DFT results

formula	case	functional	remark	iridium 4f7/2 electron binding energy below the Fermi level after calibration against a single experimental peak [eV]	Ir 4f7/2 chemical shift referenced to the substrate's own Ir 4f7/2 line [eV]
Ir(111) surface with a 1/4 ML (2×2) oxygen overlayer in fcc hollow sites	surface Ir atom (bonded to H and 9 Ir, and to Si of the adsorbate; 1.1 Å below the adsorbate-free surface's top heavy atom; one of 3 alike) beside reacted trisilylamine (split into H4NSi3 (on Ir and O) and 5 × H (on Ir)), surface concentration Γ = 0.98 nm⁻²	RPBE ΔSCF on r2SCAN+rVV10 geometries	its lab check passed, but had no case like this; other products may be lower	60.71	-0.10